Crystal  Space group  Method  Result
KHTeO3  P2_1  a switching path (energies and Berry phases in r2SCAN+rVV10)  ideal switching field 8.7 MV/cm
lithium hexafluoroferrate(III) (Li3FeF6)  R3  a switching path (energies and Berry phases in r2SCAN+U)  ideal switching field 44.1 MV/cm
BiZnO3  R3  a switching path (energies and Berry phases in r2SCAN)  ideal switching field 23.5 MV/cm
Nb10O23I4  Cmm2  a switching path (energies and Berry phases in r2SCAN+rVV10)  ideal switching field 3.3 MV/cm
LiSi2BO6  P2_1  a switching path (energies and Berry phases in r2SCAN)  ideal switching field 26.0 MV/cm
H5O2F  P21  a switching path (energies and Berry phases in r2SCAN+rVV10)  ideal switching field 58.6 MV/cm
BeLi2SiS4  Pmn2_1  a switching path (energies and Berry phases in r2SCAN)  ideal switching field 57.3 MV/cm
Ge2P2S6  Pc  a switching path (energies and Berry phases in r2SCAN+rVV10)  ideal switching field 32.4 MV/cm
Ge3F8  C2/m  a symmetry test for polarity (on r2SCAN's structure)  ideal switching field 0.0 MV/cm
AcCsGeTe4  P2_1  a switching path (energies and Berry phases in r2SCAN)  ideal switching field 6.8 MV/cm
titanyl hydroxide (TiO(OH)2)  Ima2  a switching path (energies and Berry phases in r2SCAN+rVV10)  ideal switching field 5.6 MV/cm
MnMg3Se4  P-43m  a symmetry test for polarity (on r2SCAN+rVV10's structure)  ideal switching field 0.0 MV/cm
niobium oxide dibromide (NbOBr2)  C2  a switching path (energies and Berry phases in r2SCAN)  ideal switching field 1.6 MV/cm
Ni2H3AsO6  Cm  a switching path (energies and Berry phases in r2SCAN+rVV10)  ideal switching field 6.8 MV/cm
wurtzite-stannite Cu2CdGeS4  Pmn21  a switching path (energies and Berry phases in r2SCAN+rVV10)  ideal switching field 46.7 MV/cm
SnBi4Te7  P-3m1  a switching path  ideal switching field 0.0 MV/cm
CsGeF3  R3m  a switching path (energies and Berry phases in r2SCAN)  ideal switching field 62.9 MV/cm
SnSrNa2S4  Fmm2  a switching path (energies and Berry phases in r2SCAN+rVV10)  ideal switching field 27.7 MV/cm
γ-tin(II) fluoride  P4_12_12  a switching path  ideal switching field 0.0 MV/cm
TlSbSe2  P2_1/m  a symmetry test for polarity (on r2SCAN+rVV10's structure)  ideal switching field 0.0 MV/cm
Sb2S6O21  P-1  a symmetry test for polarity (on r2SCAN+rVV10's structure)  ideal switching field 0.0 MV/cm; ideal switching field over the depolarising field P/ε0 0.0 %; depth of the polar well as a share of the barrier 0.0 %
NbLi2NaSe4  I-42m  a symmetry test for polarity (on r2SCAN+rVV10's structure)  ideal switching field 0.0 MV/cm
WOSBr  C2  a switching path (energies and Berry phases in r2SCAN+rVV10)  ideal switching field 1.1 MV/cm
Bi3Mg4Na4Sb  Pmc2_1  a switching path (energies and Berry phases in r2SCAN+rVV10)  ideal switching field 15.7 MV/cm